Calculated properties

crystal	symmetry	functional	result
MgCu2P2O8	P1	HSE	calculated energy separation between the highest filled and lowest empty states 3.667 eV; largest local spin magnetic moment μ_spin 0.806 μB
Ra2SH2	#139	r²SCAN	compression modulus 36 GPa